compound	case	method	result
pre-reaction complex of the gas-phase protolysis HfCl4 + PH3 → Hf(PH2)Cl3 + HCl	singlet spin state	ωB97X-D3(BJ)	interatomic distance R(Hf-Cl) for the bond cleaved during the reaction 2.35 angstrom; hafnium-chlorine bond order from Mayer analysis for the bond that the reaction breaks 1.07; interatomic distance R(H-P) for the bond cleaved during the reaction 1.41 angstrom; hydrogen-phosphorus bond order from Mayer analysis for the bond that the reaction breaks 0.96; Hf-P bond distance (bond that forms during the reaction) 2.79 angstrom; Mayer bond index of the Hf-P bond that the reaction creates 0.45
the reactant complex of the gas-phase protolysis Hf(OH)3Cl + H2O → Hf(OH)4 + HCl	singlet	ωB97X-D3(BJ)	interatomic distance R(Hf-Cl) for the bond cleaved during the reaction 2.42 angstrom; hafnium-chlorine bond order from Mayer analysis for the bond that the reaction breaks 0.91; interatomic distance R(H-O) for the bond cleaved during the reaction 0.97 angstrom; hydrogen-oxygen bond order from Mayer analysis for the bond that the reaction breaks 0.95; Hf-O bond distance (bond that forms during the reaction) 2.40 angstrom; Mayer bond index of the Hf-O bond that the reaction creates 0.31
gaseous HfCl3(hmds)⁻	doublet, anion of: (bis(trimethylsilyl)amido)trichlorohafnium	ωB97X-D3(BJ)	Hf–Cl distance (center to ligand) 2.436 angstrom; internuclear separation R(Hf–N) 2.081 angstrom; smallest angle between two Hf–Cl bonds at the same Hf atom 97 degrees; θ_max(Cl–Hf–Cl) 143 degrees; minimum bond angle θ(Cl–Hf–N) 97 degrees; max. bond angle Cl-Hf-N 132 degrees